First-principles data

* spinel LiTi2O4: DFT-r2SCAN contrast of the reflectance between polarisations at 633 nm 0 points, mean ε2 of the transitions between bands from 800 to 2500 nm 5.8, mean absorption of a small sphere in water from 700 to 1350 nm 21.2 μm² per μm³, mean absorption of a small sphere in water from 400 to 700 nm 0.8 μm² per μm³
* cubic Be3MoN4 in P-43m, no. 215, temperature: 300, mass of: Mo, mass: 200.0: Boltzmann equation in the hybrid HSE06, with Mo's mass set to 200 share of the lattice thermal conductivity that is tunnelling between modes at 300 K by the Boltzmann equation in HSE06, with one element's mass changed 0.61 %, share of the heat-carrying phonons' scattering that is by four-phonon collisions at 300 K by the Boltzmann equation in HSE06, with one element's mass changed 3.4 %, free path beyond which half of the heat is carried at 300 K by the Boltzmann equation in HSE06, with one element's mass changed 166.4 nm, lattice thermal conductivity along a at 300 K by the Boltzmann equation in HSE06, with one element's mass changed 54.51 W/(m K), lattice thermal conductivity along b at 300 K by the Boltzmann equation in HSE06, with one element's mass changed 54.51 W/(m K), lattice thermal conductivity along c at 300 K by the Boltzmann equation in HSE06, with one element's mass changed 54.51 W/(m K)
* trigonal Ag2CrF6 in P321, no. 150: DFT-r2SCAN net magnetic moment 0.22 μB per atom
* triclinic Cu2Pd3O8 in P-1, no. 2: r²SCAN+U formation energy -0.61 eV per atom